crystal & symmetry & case & measured & theory & remark & result \\
\hline
BaGaSb$_{3}$Sn & P2$_{1}$/m & Va$_\text{Sb}^{0}$ defect (next to 3 Sn), pure-element reservoirs, 24-atom supercell & - & r2SCAN+SOC & doubtful: it includes the strain energy of another functional's geometry & energy of formation 1.38 eV \\
Co$_{3}$NiPt$_{4}$ & I4/mmm & Va$_\text{Co}^{0}$ defect (next to 4 Ni and 8 Pt), simulation box of 32 atoms & - & SOGGA & - & DOS near E$_{F}$ (about ±0.4 eV) 1.242 states/eV per atom; spin polarization around the Fermi energy -49.74 %; M$_{tot}$ per cell 30.61 Bohr magnetons; largest on-site spin moment 1.985 Bohr magnetons \\
FeNi$_{5}$Pd$_{2}$ & Pbam & Mn$_\text{Fe}$ defect, 1 out of 4 & - & GGA-PBEsol & - & cell length a 5.088 Å; lattice parameter b 10.18 Å; c-axis lattice parameter 3.610 Å; ⟨d$_{NN}$⟩ (dopant site, 12-fold coordination) 2.557 Å; change in average atomic volume 0.290 % \\
ordered CdSe$_{0.4}$Te$_{0.6}$ & Imm2 & - & CdSe0.4Te0.6 (alloy): band gap = 1.32 eV (minimum of gap versus composition) & HSE12 & - & computed widest gap in the density of states around E$_{F}$ 1.613 eV; computed HOMO-LUMO energy gap ΔE$_{HL}$ 1.613 eV \\